First-principles data

mBEEF gives PuCo2 (Fd-3m) (remark: doubtful) a computed VBM–CBM gap of 0.00 eV.